{"compound": "α-cristobalite SiO2(101) with 4.9 Si-CH3 per nm²", "system": "etch step (*O)3Si(CH3) + HF(g) → (*O)2SiF(CH3) + *OH (HF breaking the Si-O back bond), 1.63 nm² cell", "method": "r2SCAN+rVV10", "remark": "the saddle covers only a later part of the step", "dipole change Δμ per cell along the outward surface normal (TS minus starting surface) [e Å]": -0.12}
{"compound": "H-Ge(111) surface with each top Ge atom singly terminated", "system": "etch step (*Ge)SiHF2 → *GeH + SiF2(g) (SiF2 leaving), 1.25 nm² cell", "method": "r2SCAN+rVV10", "dipole change Δμ per cell along the outward surface normal (TS minus starting surface) [e Å]": -0.21, "Hirshfeld charge on the reacting Ge atom at the transition state [e]": 0.08, "Hirshfeld charge on the reacting Si atom at the transition state [e]": 0.31, "Hirshfeld charge on the reacting H atom at the transition state [e]": -0.08, "change in supercell dipole along the outward surface normal, from the pre-reaction surface to the post-reaction surface free of gaseous products [e Å]": 0.14}